Computed values

formula	space group	system	method	remark	result
SeTeZr	P1	-	r²SCAN+D3(BJ)	-	density of states N(E) averaged over approximately EF ± 0.4 eV 0.156 states/eV per atom; energy relative to the P21/m ordering -0.733 meV/atom
La5Nb2O12	C2/m	-	optB86b-vdW	doubtful: the cell may not be fully relaxed	density of states N(E) averaged over approximately EF ± 0.4 eV 0.109 states/eV per atom
Fe₈MnNi₃	Pmmm	-	PBEsol+SOC	-	density of states N(E) averaged over approximately EF ± 0.4 eV 1.107 states/eV per atom; maximum site-projected spin moment 2.906 μ_B; largest orbital moment magnitude on any atom 0.061 μ_B
Co₂Ga₂IrMn₂Pd	Pmmm	-	GGA-PBEsol	-	density of states N(E) averaged over approximately EF ± 0.4 eV 0.490 states/eV per atom; spin polarization around the Fermi energy 37.39 %; maximum site-projected spin moment 3.270 μ_B; energy relative to the P-4m2 ordering 41.48 meV/atom
ScGa2Sb3As6	P3m1	-	rev-vdW-DF2	-	density of states N(E) averaged over approximately EF ± 0.4 eV 0.360 states/eV per atom
Fe4CoNi15	P4/mmm	-3% uniaxial strain along [110], other dimensions held	HSE	-	density of states N(E) averaged over approximately EF ± 0.4 eV 0.254 states/eV per atom; spin polarization around the Fermi energy -25.16 %; maximum site-projected spin moment 3.476 μ_B
Au₄In₃Sb₂Sn₃	R3m	(0001)-plane biaxial strain: +1%	r²SCAN+SOC	-	density of states N(E) averaged over approximately EF ± 0.4 eV 0.407 states/eV per atom
CS₂Sc₄Se	Cccm	-	r²SCAN+D3(BJ)-ATM	-	density of states N(E) averaged over approximately EF ± 0.4 eV 0.354 states/eV per atom; energy relative to the I4/mmm ordering 12.00 meV/atom
CrIr₂Ni₉	P4/mmm	-	OFR2	-	density of states N(E) averaged over approximately EF ± 0.4 eV 1.641 states/eV per atom; spin polarization around the Fermi energy 13.46 %; maximum site-projected spin moment 2.631 μ_B
CoNiSc₆	Cmmm	-	GGA-PBEsol	-	density of states N(E) averaged over approximately EF ± 0.4 eV 1.384 states/eV per atom; spin polarization around the Fermi energy 1.49 %; maximum site-projected spin moment 0.103 μ_B; energy relative to the I4/mmm ordering -1.347 meV/atom
Sn₃U	P4/mmm	-	WC	-	density of states N(E) averaged over approximately EF ± 0.4 eV 1.595 states/eV per atom; maximum site-projected spin moment 1.852 μ_B
InSb	Cmcm	under 4 GPa	r²SCAN+D4	-	density of states N(E) averaged over approximately EF ± 0.4 eV 0.318 states/eV per atom
N₄ScTi₃	P6₃/mmc	-	GGA-PBEsol	-	density of states N(E) averaged over approximately EF ± 0.4 eV 0.361 states/eV per atom; Voigt–Reuss–Hill shear modulus 185.9 GPa; Hill Young's modulus EH 455.0 GPa; second-order elastic constant C11 519.2 GPa; second-order elastic constant C12 144.4 GPa; second-order elastic constant C13 155.2 GPa
Nb₂S₅	C2/m	-	GGA-PBEsol	-	density of states N(E) averaged over approximately EF ± 0.4 eV 0.327 states/eV per atom
Cs3NiO2	P42/mnm	-	LDA+SOC	-	density of states N(E) averaged over approximately EF ± 0.4 eV 0.483 states/eV per atom; maximum site-projected spin moment 0.736 μ_B; largest orbital moment magnitude on any atom 0.088 μ_B
Cu₁₂FeIn₃	P4/mmm	ε_[100] = +4.5%, uniaxial	GGA-PBEsol	-	density of states N(E) averaged over approximately EF ± 0.4 eV 0.431 states/eV per atom; spin polarization around the Fermi energy -31.75 %; maximum site-projected spin moment 2.629 μ_B; uniaxial stress (+ tensile, − compressive) 2.296 GPa
PbSi5C3Ge3	P3m1	-	GGA-PBEsol	-	density of states N(E) averaged over approximately EF ± 0.4 eV 0.265 states/eV per atom
SnTe₈Ti₂Zr	P2	-	r²SCAN+D3(BJ)	-	density of states N(E) averaged over approximately EF ± 0.4 eV 0.400 states/eV per atom
CrZn₃	I4/mmm	AFM, alternating (001) planes	HSE	-	density of states N(E) averaged over approximately EF ± 0.4 eV 0.351 states/eV per atom; maximum site-projected spin moment 3.742 μ_B
ThCr2Si2-type Co₂LaSi₂	-	-	r²SCAN	-	density of states N(E) averaged over approximately EF ± 0.4 eV 0.669 states/eV per atom
Mo₂NbS₈Sn	Amm2	uniaxially strained by -2.4% along [001], zero transverse strain	r²SCAN	-	density of states N(E) averaged over approximately EF ± 0.4 eV 0.361 states/eV per atom
Ge₆Ni₆Ti	P6/mmm	-	r²SCAN+rVV10	-	density of states N(E) averaged over approximately EF ± 0.4 eV 0.559 states/eV per atom; spin polarization around the Fermi energy -3.77 %; maximum site-projected spin moment 0.703 μ_B
BiPd₂	Cmc2₁	keeping the Pd₂Sb lattice	GGA-PBEsol	-	density of states N(E) averaged over approximately EF ± 0.4 eV 0.308 states/eV per atom; Voigt–Reuss–Hill shear modulus 40.97 GPa; Hill Young's modulus EH 114.6 GPa; Poisson's ratio (Hill) 0.398; polycrystalline P-wave velocity 4.215 km/s; transverse sound velocity vt of the polycrystalline aggregate 1.734 km/s
AsMnMo	P4/nmm	ε_[100] = -1.5%, uniaxial	EV93	-	density of states N(E) averaged over approximately EF ± 0.4 eV 0.656 states/eV per atom; maximum site-projected spin moment 3.207 μ_B